1. MoAl2O6 [P4_2/mnm, #136]: WC (remark: doubtful: it includes the strain energy of another functional's geometry) ΔHf -2.63 eV atom⁻¹
2. Ba2Na2SeSF2 [Imma]: r2SCAN direction-averaged hole mass mh (harmonic mean) 1.157 m_e, ΔE_mix vs. P4/nmm BaNaSeF and P4/nmm BaNaSF 3.409 meV atom⁻¹